Computed values

MgGe(BO3)2 in R-3
functional: r²SCAN
total magnetic moment per atom: 0.00 μB/atom

Ca2HoTaO6 in P21/c, (010) surface
functional: r²SCAN
surface energy σ: 1.34 J m-2

SrSc2Te4 in Pnma
functional: r2SCAN+rVV10
total magnetic moment per atom: 0.00 μB/atom

Ruddlesden–Popper Ba3Zr2O7
functional: B3LYP
remark: without LO-TO splitting
highest-frequency Γ mode without LO–TO splitting: 646 cm⁻¹

Pb2Pa2O7 in Cmmm
functional: HSE06
theoretical direct band gap: 3.84 eV
theoretical band gap including spin-orbit coupling: 3.11 eV
volumetric mass density: 9.72 g/cc
formation energy ΔEcp relative to the most competing phases: 26 meV atom⁻¹

ZnHfN2 in P3m1
functional: HSE06
largest eigenvalue of the κl tensor at room temperature (HSE06 + BTE): 10.59 W/m·K

CuAu-I ordered InGaAs2 in P-4m2
functional: r2SCAN+rVV10
theoretical band gap: 0.35 eV
observed: Ga0.5In0.5As (alloy, F-43m): band gap = 0.75 eV

LiNiBO3 in C2/c
functional: r2SCAN+U
total magnetic moment per atom: 0.00 μB/atom

Ga2TeS2 in I41md, gap: G0W0, wavelength: 589, thickness: 500
functional: r2SCAN with independent particles and G0W0's gap, at 589 nm
refractive index at 589 nm (for photon energies below the direct gap): 2.48
birefringence at 589 nm (if below the direct band gap): 0.013

K4ZnF6 in R-3c
functional: phonons at Γ and the response to a field (r2SCAN)
εs (AMSET input): 6.2
effective polar optical phonon energy ħω_po: 39 meV

Ba(BrO3)2 in Fdd2
functional: r2SCANh
remark: without LO-TO splitting
highest-frequency Γ mode without LO–TO splitting: 872 cm⁻¹

CaPbGeO5 in C2/c
functional: r²SCAN
formation energy: -1.94 eV per atom

CaCu4P2 in P21/c, spin-orbit: if heavy
functional: anisotropic Eliashberg theory in r2SCAN
superconducting transition temperature from anisotropic Eliashberg theory in r2SCAN, including any correction for spin-orbit coupling: 0.0 K

Mg3HgTe4 in P-43m, temperature: 300, mass of: Hg, mass: 65.4
functional: Boltzmann equation in r2SCAN+rVV10, with Hg's mass set to 65.4
r2SCAN Boltzmann-transport lattice thermal conductivity κ_lat at room temperature, averaged over x, y and z, with the mass of one element artificially changed: 4.33 W/m·K
largest principal value of the r2SCAN BTE lattice thermal conductivity tensor at room temperature with the mass of one element artificially altered: 4.33 W/m·K
r2SCAN BTE phonon thermal conductivity κph in the direction of poorest heat conduction at room temperature, with one element assigned a different mass: 4.33 W/m·K
ratio of maximum to minimum directional lattice thermal conductivity at room temperature from the Boltzmann transport equation with r2SCAN and an altered atomic mass for one element: 1.00
direction-averaged κL at room temperature without isotope scattering (r2SCAN phonon BTE, modified atomic mass for one element): 4.41 W/m·K
mean relative phonon linewidth at room temperature (BTE, r2SCAN, one element's mass changed): 1.83 %

Zn2P2S6 in C2/m
functional: r2SCAN+rVV10
G: 21 GPa
modulus of elasticity in tension: 52 GPa

half-Heusler VCoSb, compare: mixture
functional: BEEF-vdW against the same mixture relaxed again
BEEF-vdW energy relative to the mixture of competing phases: 68 meV atom⁻¹

Zr2Co2Pb in P4/mbm
functional: r2SCAN, from the Fermi surface
mean free-carrier plasma frequency ωpl: 2.65 eV

GaPSe2S2 in P222
functional: BSE on r2SCAN
linear dichroism at the S 1s absorption edge: 0.56 Mb
Bethe-Salpeter exciton binding energy Eb of the first S 1s absorption peak: 1.8 eV

Sc3As2S in Immm
functional: r2SCAN+rVV10
volumetric mass density: 4.52 g/cc
formation energy ΔEcp relative to the most competing phases: -5 meV atom⁻¹
cohesive energy: 5.46 eV per atom
density of states at the Fermi energy: 0.28 per eV per atom

GeSiTe3 in R3
functional: rev-vdW-DF2
volumetric mass density: 4.90 g/cc
formation energy ΔEcp relative to the most competing phases: 62 meV atom⁻¹

Ga4Se3S in P63mc
functional: r2SCAN+rVV10
highest principal lattice thermal conductivity (LTC) at room temperature from an r2SCAN phonon BTE calculation: 25.20 W/m·K

ScHf3Zr2 in P-62m, (10-10) surface
functional: r²SCAN
surface energy σ: 1.76 J m-2

ZrSiO4 in I41/amd
functional: Slack's formula on r2SCAN's elastic constants
lattice thermal conductivity at room temperature from the Slack model: 15.49 W/m·K
observed: thermal conductivity = 5.02 W/(m K) (zircon, ceramic, 298 K)

cerussite (PbCO3)
functional: perturbation theory (r2SCAN)
ε∞ used in AMSET: 3.9